First-principles data

| compound | symmetry | system | method | remark | result |
|---|---|---|---|---|---|
| NiCu4 | P42/m, no. 84 | - | DFT-HSE06 | - | density of states N(E) averaged over approximately EF ± 0.4 eV 0.265 states/eV per atom |
| La2Fe2O3S2 | I4/mmm, no. 139 | spins ferromagnetic | DFT-r2SCAN | - | net magnetization 0.89 μB per atom |
| Cd3Dy | Fm-3m, no. 225 | - | MACE-MPA-0 (machine-learned potential) | not the ground state | average volume per atom 23.1 Å^3/atom |
| OCl2 | I41/amd, no. 141 | at 1 GPa | r²SCAN+D3(BJ) | - | average volume per atom 19.9 Å^3/atom |
| Y2Zr2Rh3 | R-3m, no. 166 | -0.5% biaxial strain in the (0001) plane | PET-OMat-S (machine-learned potential) | - | average volume per atom 21.3 Å^3/atom |
| Mg4Sn3GeP8 | P1, no. 1 | - | DFT-r2SCAN | - | harmonic mean of the directional hole effective masses 0.398 m₀ |
| rock-salt ScP | Fm-3m | - | DFT-PBEsol | - | bulk modulus 104 GPa |
| Au2Al2SeS3 | C2, no. 5 | - | DFT-PBEsol | - | ε(0) 13.3 |
| In3Ga3P2Sb3As | P1 | - | DFT-r2SCAN | - | enthalpy of formation -0.27 eV atom⁻¹ |
| L12 PtCo3 | - | - | DFT-PBEsol | - | Debye temperature (elastic) 427.6 K |
| C8H7Cl4N2O2 | P21/m, no. 11 | at 3 GPa | rVV10 | - | density of states N(E) averaged over approximately EF ± 0.4 eV 0.044 states/eV per atom |
| TiAgGa | P63/mmc, no. 194 | +1.5% biaxial strain in the (0001) plane | DFT-r2SCAN | - | cell length a 4.491 Å; c-axis lattice parameter 5.711 Å; D_calc 7.508 g/cc; nearest-neighbor distance averaged over all atoms 2.680 Å; shortest Ag–neighbor distance in the first coordination shell 2.593 Å; longest Ag–X distance (X = first-shell neighbor) 2.960 Å |